crystal, space group, system, functional, remark, result
amorphous In-Zn oxide (In:Zn = 5:1), -, "In atom (bonded to 5 O; 3.39 Å from the defect) at an O vacancy (charge +2; the missing O was bonded to 3 In and 1 Zn; nearest metals Zn at 1.3 Å, In at 2.3 Å, In at 2.4 Å, In at 2.9 Å and Zn at 3.2 Å)", HSE06 on r²SCAN geometries, "such values missed their lab check, which had only other elements; a learned potential made the glass; includes a lasting rearrangement of the glass", ¹¹⁵In quadrupole coupling C_Q (eQV_zz/h) 164 MHz
Nb, Im-3m, "free-standing 0.7 nm thick (110) film, 3 atomic layers, with 6.4 O atoms/nm² adsorbed in an ordered layer on the top face, 300 K, current along [001]", RPBE on rescaled r²SCAN geometries, not checked against measurements, G_ball/W (ΔE_F = -0.2 eV) 11.0 G₀/nm; G_ball/W (ΔE_F = -0.1 eV) 11.4 G₀/nm; G_ball/W (ΔE_F = +0.1 eV) 10.5 G₀/nm; G_ball/W (ΔE_F = +0.2 eV) 10.3 G₀/nm
GaAs (110) slab with every top Ga bonded to one OH and every top As to one H, -, "etch step *Ga + *OH + HCl(g) + H2O(g) → *Ga-Cl + H2O(g) + H2O(g) (HCl turning OH into H2O, with H2O as the proton's relay), 1.35 nm² cell", r²SCAN+rVV10, "not checked against measurements; the surface is metastable, as it has a lower form", "E_coads of both molecules before reaction (negative if bound) -1.16 eV; reaction energy at infinite separation of both reactants and products -0.43 eV; E_rxn at the best site found, isolated reactants to isolated products -0.80 eV; E(adsorbed products) − E(separated reactants) -1.84 eV"
Pt_3/TiC(100) (clean surface), -, "lowest form found, unreacted with the surface", GGA-PBEsol, the same calculation in r2SCAN+rVV10 missed its lab check, island binding energy per atom with respect to well-separated adatoms (> 0 if bound) 0.52 eV; energy cost of splitting off one atom as an isolated adatom 0.92 eV; formation energy per atom relative to the bulk metal 0.75 eV